DFT results

mBJ gives orthorhombic Ge2N2O (space group No. 36) (+1% (001) biaxial strain) (remark: doubtful) a m_h* (harmonic average over directions) of 1.826 m_e.

PBEsol gives TaSbO5 (space group Pmma) a calculated bandgap of 0.16 eV.

MACE-MPA-0 (machine-learned potential) predicts that orthorhombic RhPtO4 (space group No. 65) has a volume of 11.1 Å^3/atom.

SevenNet-l3i5 (machine-learned potential) predicts that Ru3Co2Ni (space group P4/mmm) (remark: without LO-TO splitting) has an ω_max(Γ) of 246 cm⁻¹.